DFT results

formula & space group & theory & result \\
\hline
Y$_{5}$O$_{10}$Te$_{2}$Cl$_{3}$ & C2/m & r2SCAN & chlorine 3p occupation number per atom 5.6; DOS-weighted average of E − E$_{VBM}$ over occupied Cl 3p states -1.43 eV; oxygen 2p occupation number per atom 4.9; DOS-weighted average of E − E$_{VBM}$ over occupied O 2p states -2.01 eV \\
InMn$_{8}$Ta$_{3}$ & P3m1 & r2SCAN & indium 5p occupation number per atom 2.8; band center ε_5p − E$_{F}$ of occupied In states -3.60 eV \\
Ag$_{5}$Y$_{4}$La & P4/mmm & r2SCAN & lanthanum 5d occupation number per atom 2.3; band center ε_5d − E$_{F}$ of occupied La states -1.60 eV; lanthanum 4f occupation number per atom 0.1; band center ε_4f − E$_{F}$ of occupied La states -1.40 eV; yttrium 4d occupation number per atom 2.1; band center ε_4d − E$_{F}$ of occupied Y states -1.90 eV \\
LaBaF$_{5}$ & C2/c & r2SCAN & fluorine 2p occupation number per atom 5.7; DOS-weighted average of E − E$_{VBM}$ over occupied F 2p states -0.96 eV \\
half-Heusler RhThSb & - & r²SCAN+rVV10 & thorium 6d occupation number per atom 2.8; DOS-weighted average of E − E$_{VBM}$ over occupied Th 6d states -2.19 eV; thorium 5f occupation number per atom 0.5; DOS-weighted average of E − E$_{VBM}$ over occupied Th 5f states -1.99 eV; rhodium 4d occupation number per atom 8.3; DOS-weighted average of E − E$_{VBM}$ over occupied Rh 4d states -2.21 eV \\
Ba3Ga2Si4 & C2/m & r2SCAN & silicon 3p occupation number per atom 3.3; band center ε_3p − E$_{F}$ of occupied Si states -3.27 eV \\
PtPd$_{6}$Rh & P4/mmm & r2SCAN & rhodium 4d occupation number per atom 8.1; band center ε_4d − E$_{F}$ of occupied Rh states -2.45 eV; palladium 4d occupation number per atom 9.2; band center ε_4d − E$_{F}$ of occupied Pd states -2.77 eV; platinum 5d occupation number per atom 9.0; band center ε_5d − E$_{F}$ of occupied Pt states -2.83 eV \\
C$_{9}$H$_{6}$CoN$_{8}$O$_{2}$ & C2 & r²SCAN+rVV10 & nitrogen 2p occupation number per atom 3.2; DOS-weighted average of E − E$_{VBM}$ over occupied N 2p states -4.84 eV; hydrogen 1s occupation number per atom 0.6; DOS-weighted average of E − E$_{VBM}$ over occupied H 1s states -6.44 eV \\